Calculated properties

formula, symmetry, system, method, computed bandgap [eV]
Cd4SSeTe2, Pm, at 1.5 GPa, RPBE, 0.56
TiTaC2, No. 166, under uniaxial strain of +1% in the [0001] direction, DFT (PBEsol), 0.00